Si(100)-(2×1), with one F on each dimer atom, etch step (*Si)2(*SiF)SiF + F2(g) → (*Si)2SiF2 + *SiF2 (F2 breaking the Si-Si dimer bond; doped with As; As in place of a subsurface Si, two bonds from the site), 1.18 nm² cell; r2SCAN+rVV10 (remark: a state is metallic, and so sensitive to the k-mesh; for very heavy doping, and the dopant's effect is uncertain by about 0.1 eV); ΔZPE of reaction, from isolated reactants to product: 0.09 eV